First-principles data

LiNbF6 (C2221); DFT-r2SCAN; mean atomic volume 15.8 Å3/atom